DFT results

A H–Si defect pair (H_i–Si_As) in cubic gallium arsenide (charge 0, nearly C3v symmetry, local vibrational mode: the 5th highest of 6, a bend or wag of H across its bonds to Si and Ga) was studied in DFT-r2SCAN, where its share of the mode's kinetic energy (on the defect's H) equals 0.59, its share of the mode's kinetic energy (on a Ga 1.70 Å from the defect's H) equals 0.11, its share of the mode's kinetic energy (on a nearby As, the higher in share of 2 such) equals 0.07, its share of the mode's kinetic energy (on a nearby As, the lower in share of 2 such) equals 0.07, its share of the mode's kinetic energy (on a Ga 2.37 Å from the defect's Si, the higher in share of 2 such) equals 0.05 and its share of the mode's kinetic energy (on a Ga 2.37 Å from the defect's Si, the lower in share of 2 such) equals 0.04.
the gas-phase reaction ZrCl4(SMe2) → ZrCl4 + Me2S was studied in a collision-limit estimate on CCSD(T)//PBE0-D3(BJ) (remark: not checked against measurements), where its log10 of an upper bound on the high-pressure rate constant in s⁻¹ (200 °C) equals 9.6, its log10 of an upper bound on the high-pressure rate constant in s⁻¹ (300 °C) equals 11.0 and its log10 of an upper bound on the high-pressure rate constant in s⁻¹ (400 °C) equals 12.0.
The reaction H2 → H* + H* on wurtzite CoO(0001) with 5.7 bridging OH per nm² (a model of cobalt's native oxide) (1.40 nm² cell) was studied in r2SCAN+rVV10 (remark: not checked against measurements), where its reaction energy (from the separated reactants to the adsorbed products) equals -0.16 eV.
Within RPBE on rescaled r2SCAN geometries, O at a vacancy trap on the Ru sublattice of RuAl (ruthenium aluminide) in Pm-3m, No. 221 (remark: not checked against measurements) is found to have a log10 of the vacancies per host atom needed to trap half of the O (100 °C) of -14.2, a log10 of the vacancies per host atom needed to trap half of the O (400 °C) of -8.3 and a log10 of the vacancies per host atom needed to trap half of the O (800 °C) of -5.6.
The reaction C-H* + RuO4 → C-(RuO4·H)* at a full inhibitor layer of acetic acid (bound by AcOH + OH* → C2H3O2* + H2O; 0.7 per nm²) on amorphous SiO2 with a methylated surface, used as a model of SiOCH, having 2.8 Si-CH3 and 1.4 OH per square nanometer (1.45 nm² surface unit cell, gas-phase pressure of 10 Pa) was studied in transition-state theory on HSE06-D3(BJ)//r2SCAN+rVV10 (remark: not checked against measurements; one patch of a glass that a learned potential made; the product can fall back, so it assumes a further step that takes 1 s; the slab may have a lower form; with estimated vibrations), where its log10 of the net rate per site in s⁻¹, ignoring competing reactions (150 °C) equals -6.4, its log10 of the net rate per site in s⁻¹, ignoring competing reactions (250 °C) equals -5.1 and its log10 of the net rate per site in s⁻¹, ignoring competing reactions (350 °C) equals -4.2.
Within B2GP-PLYP-D3(BJ)//ωB97X-D3(BJ), gaseous PBr3 (name: phosphorus tribromide) (remark: not checked against measurements) is found to have an adiabatic ionization energy of 9.26 eV, a vertical electron affinity of 0.32 eV, an adiabatic electron affinity of 1.68 eV and an anion vertical detachment energy of 3.51 eV.
Within transition-state theory on optB88-vdW//r2SCAN+rVV10, the reaction MoCl5 → MoCl4* + Cl* at a full inhibitor layer of aniline (bound by aniline → C6H6N* + H*; 4.5 per nm²), less one molecule per cell, on bare TiSi2 (C54) (001) (1.57 nm² surface unit cell, gas-phase pressure of 10 Pa) (remark: not checked against measurements; from a constrained structure, not a true saddle; the inhibitors move aside, over an unknown barrier; the slab has a lower form; with estimated vibrations) is found to have a log10 of the rate constant of the reaction from the adsorbed state in s⁻¹ (400 °C) of 12.4 and a log10 of the forward rate per site in s⁻¹, ignoring the reverse reaction (400 °C) of 4.1.
Within transition-state theory on rev-vdW-DF2//r2SCAN+rVV10, tricarbonyl(trimethylenemethane)ruthenium adsorbed on a full inhibitor layer of acetic acid (bound by AcOH + OH* → C2H3O2* + H2O; 4.5 per nm²), less one molecule per cell, on hydroxylated monoclinic ZrO2(-111), with 4.5 bridging OH per nm² (1.33 nm² cell, gas at 10 Pa) (remark: not checked against measurements; with estimated vibrations) is found to have a log10 of the equilibrium fractional coverage by the intact molecule, ignoring reactions (250 °C) of -7.4.
AlCl3* dissociation to AlCl2* + Cl* at the (111) surface of molybdenum was studied in non-spin-polarized r2SCAN+rVV10//rev-vdW-DF2 (remark: the same calculation in rev-vdW-DF2 missed its lab check; these minima needn't be the lowest), where its forward barrier from the local minimum just before the transition state equals 0.294 eV and its reverse barrier from the local minimum just after the transition state equals 0.300 eV.
gaseous WHBr3 was studied in ωB97M-V//PBE0-D3(BJ), where its energy of the broken-symmetry singlet relative to the triplet equals 33.9 kJ/mol.
An O atom (bonded to 3 In; 3.04 Å from the defect) at interstitial H (charge -1; as a hydroxyl; nearest metals Ga at 2.3 Å, In at 2.4 Å, Ga at 2.6 Å, Zn at 2.6 Å and In at 2.6 Å) in non-crystalline In–Ga–Zn oxide with [In]:[Ga]:[Zn] = 1:2:1 was studied in HSE06 on r2SCAN geometries (remark: such values missed their lab check; a learned potential made the glass; metals trap two of the electrons, and in HSE06 such forms are almost never as stable as charge +1; includes a lasting rearrangement of the glass), where its quadrupole coupling C_Q of ¹⁷O equals 5.46 MHz.
the gas-phase dissociative electron attachment e⁻ + TeH(SMe) → Te(SMe)⁻ + H was studied in PBE0-D3(BJ)//ωB97X-D3(BJ) (remark: not checked against measurements), where its thermochemical threshold energy at 0 K equals 0.60 eV.
An In atom (with a share of the trapped electrons; neighbours O at 2.15, 2.18 and 2.19 Å; nearest metal Ga at 2.77 Å; 1.6 Å from the defect) at an O vacancy (charge 0; the missing O was bonded to 1 In and 1 Ga; nearest metals In at 1.6 Å, Ga at 1.6 Å, In at 3.2 Å, Zn at 3.6 Å and Ga at 3.8 Å) in amorphous InGaZnO4 of low density (4.75 g/cm³) was studied in LAK ΔSCF on r2SCAN geometries (remark: not checked against measurements; a learned potential made the glass), where its core-level In 3d binding-energy shift (relative to its element's mean in the defect-free film) equals 0.24 eV.
Within PBEsol + Boltzmann transport with a constant mean free path, YRuB2 in Pnma, No. 62 (DFT-r2SCAN optimised structure, b0 < a0 < c0) (remark: not checked against measurements) is found to have a transverse orbital magnetoresistance Δρ/ρ (averaged over three axes, with field times mean free path at 100 T nm) of 2.2 %, a transverse orbital magnetoresistance Δρ/ρ (averaged over three axes, with field times mean free path at 1000 T nm) of 64 %, a longitudinal orbital magnetoresistance Δρ/ρ (averaged over three axes, with field times mean free path at 100 T nm) of 1.1 % and a longitudinal orbital magnetoresistance Δρ/ρ (averaged over three axes, with field times mean free path at 1000 T nm) of 21 %.
Within DFT-PBEsol, V migration by the interstitial mechanism in diamond cubic Si in Fd-3m (path: the lowest for long-range travel, charge +2) (remark: the same calculation in r2SCAN missed its lab check) is found to have a migration volume (positive if pressure raises the barrier) of 8.8 Å³, a slope of the migration barrier with tensile biaxial strain in the (001) plane (minimum over orientations) of -64 meV/%, a slope of the migration barrier with tensile biaxial strain in the (001) plane (maximum over orientations) of -58 meV/%, a slope of the migration barrier with tensile strain under uniaxial stress along [110] (minimum over orientations) of -42 meV/% and a slope of the migration barrier with tensile strain under uniaxial stress along [110] (maximum over orientations) of -12 meV/%.
thermal ALD of CuAl2 on Al-terminated θ-CuAl2(001) from Cu(P(CH3)3)Cp, then Al(CH3)3 (doses: 10 Pa for 2 s then 100 Pa for 10 s, with 5 s purges) was studied in a mean-field microkinetic model on rev-vdW-DF2 (worse than guessing on published processes) (remark: this model missed its lab check; the precursor already loosens a ligand as it lands; the model has no sink for the precursor's carbon, so any that stays limits growth; saturation is unsure, as dense layers rebuild the surface; no growth of CuAl2, with solid C favoured; that may be false, as this functional puts deposition too far uphill; not yet steady), where its net Al growth per cycle (200 °C) equals 0.011 atoms/nm² and its net Cu growth per cycle (200 °C) equals 0.00 atoms/nm².